Calculated properties

fluorinated monoclinic HfO2(001), with 7.6 bridging F per nm², N atom (bonded to 2 H and N, and to Hf of the surface; donating an H bond to F; one of 2 alike) of intact adsorbed N2H4, coverage 0.95 per nm² / r2SCAN on r2SCAN+rVV10 geometries (remark: one of several forms of this termination; the surface is metastable, as it has a lower form) / N Bader charge (ground state) -0.82 e / Bader charge on N in the core-hole state, including the charge of the hole -0.93 e / screening electrons gained by the adsorbate with the core hole (Bader count, which overstates charge transfer) 0.21 / spread of initial-state N 1s binding-energy shifts over like sites (maximum minus minimum) 0.10 eV
adsorbate-free Si(111) 2×2 reconstruction with adatoms and rest atoms, etch step F2(g) → 2 F (each on 1 Si) (F2 breaking its F-F bond), simulation cell with a 1.54 nm² cross-section parallel to the surface / r2SCAN+rVV10 / zero-point energy correction to the reaction energy, from separated reactants to product 0.10 eV
rutile TiO$_{2}$ [No. 136], point defect $\mathrm{Mo_{Ti}}$, charge 0, spin 1, about C2h symmetry, nucleus: O with 2 Ti at 1.96 to 1.97 Å and 1 Mo at 1.99 Å, 1.99 Å from the atom with the most spin, mean of 2 alike / r2SCAN on HSE06 geometries (remark: in a test radical the isotropic part was over 25% off the all-electron value) / Fermi contact hyperfine coupling a$_{iso}$ of ¹⁷O 1.11 MHz / A$_{dip}$(¹⁷O) (A∥ = A$_{iso}$ + 2A_dip) -1.55 MHz
amorphous InGaZnO_x (In/Ga/Zn molar ratio 1/1/4), O atom (bonded to 1 In and 3 Zn; 3.65 Å from the defect) at interstitial H (charge -1; as a hydroxyl; nearest metals Zn at 2.5 Å, In at 2.6 Å, Zn at 2.9 Å, In at 2.9 Å and Zn at 3.4 Å) / DFT (r2SCAN) (remark: not checked against measurements; a learned potential made the glass; metals trap two of the electrons, and in HSE06 such forms are almost never as stable as charge +1; includes a lasting rearrangement of the glass; without the cell's charged background, about 0.2 eV higher per unit of positive charge; with the core hole its sign may differ) / O 1s BE shift (initial state only) vs. mean O BE of the defect-free film -0.46 eV / O 1s binding energy shift without final-state effects, relative to the same atom in the absence of the defect -0.38 eV
gas-phase ion-pair formation e⁻ + Te(NMe2)(OH) → Te(OH)⁻ + NMe2⁺ (rearranged) + e⁻ / PBE0-D3(BJ)//ωB97X-D3(BJ) (remark: not checked against measurements) / thermochemical threshold at 0 K 6.04 eV
α-cristobalite SiO2(101) with 4.9 single silanols per nm², reaction O-AlH2(NMe3)* + H2O → O-AlH(OH)(NMe3)* + H2 (co-reactant's ligand exchange; following O-H* + AlH3(NMe3) → O-AlH2(NMe3)* + H2; the grafted Al is bonded to one O of the surface), 1.63 nm² cell / transition-state theory on rev-vdW-DF2//r2SCAN+rVV10 (remark: r2SCAN+rVV10 missed its lab check on barriers; a higher saddle may lie on the way) / log10 of the barrier-crossing rate in s⁻¹ per vacant site from the gas phase at 100 °C and 1 Torr 4.2 / log10 of the barrier-crossing rate in s⁻¹ per vacant site from the gas phase at 200 °C and 1 Torr 3.5 / log10 of the barrier-crossing rate in s⁻¹ per vacant site from the gas phase at 300 °C and 1 Torr 3.0 / log10 of the barrier-crossing rate in s⁻¹ per vacant site from the gas phase at 400 °C and 1 Torr 2.7 / lg(k/s⁻¹) for passage over the barrier from the adsorbed state at 100 °C 6.1 / lg(k/s⁻¹) for passage over the barrier from the adsorbed state at 200 °C 7.2
HfZrO$_{4}$ [No. 7], point defect $\mathrm{N_{O}}$, O site, 2 Hf + 2 Zr neighbours at a mean 2.19 Å, net moment 0 μB at charge +7 and 1 μB at charge +6, metastable form at charge +6 / DD-r2SCAN (remark: it has rearranged away from the named sites; one charge is never the lowest (negative U); an unsure charge correction; a lower structure may be missing; the host also self-traps holes; such values missed their lab check) / vertical emission energy for recombination of a valence band hole with the defect in charge state +6 2.88 eV / vertical optical transition energy for hole ionization at q = +7 5.17 eV
HfB2 [P6/mmm], Ni on Hf's site, rich limits set by the pure elements or spontaneous vacancies, ignoring other compounds / optB86b-vdW on r2SCAN geometries (remark: not checked against measurements; may not be converged with the cell's size) / heat of solution of bulk nickel at the Hf-rich limit 4.36 eV / heat of solution of bulk nickel at the B-rich limit 1.24 eV
a shorted capacitor of polar (Pca21) Hf0.5Zr0.5O2 (001) between Ti-ended TiN(111) electrodes, 8 cation planes thick, ordered alloy, rock-salt TiN strained to fit the film, abrupt single-domain model, polarization counted from cubic fluorite, with Ta in place of the metal of the electrode's first plane at its top interface, polarized toward the top interface / r2SCAN+rVV10 (remark: not checked against measurements) / polarisation along the film normal at mid-thickness as a proportion of its bulk value 106 %
Mo$_{2}$N [No. 141], point defect $\mathrm{Y_{Mo}}$ / DFT (r2SCAN) / q$_{Bader}$(Y) 1.58 e / Y site moment, m(Y) 0 Bohr magnetons / Ω$_{rel}$ 8.7 Å3 / minimum Y-N distance 2.23 Å
Mg on W's site in amorphous WSi2, mean over sites / RPBE on r2SCAN geometries (remark: not checked against measurements; a learned potential made the glass; sites were chosen for an easy hop of the host's atom) / dopant–vacancy pair binding energy, adjacent W vacancy, positive if attractive 0.33 eV
otherwise clean Si0.5Ge0.5(001)-2×1, strained to the lattice of Si (−2.0%), reaction Si2H5* → SiH2* + SiH3* (decomposition of an adsorbed fragment; the group's SiH3 moves to a surface Si atom that is two bonds from its site, and its Si atom bonds to a surface Ge atom that is two bonds from its site) at the two atoms of one dimer (Si-Si2H5 and Si-H), 2.36 nm² cell / HSE06-D3(BJ)//r2SCAN+rVV10 (remark: r2SCAN+rVV10 missed its lab check on barriers; a lower path may exist; one random arrangement of the alloy; the reference surface isn't in its lowest form) / barrier height with respect to the start of the path 1.93 eV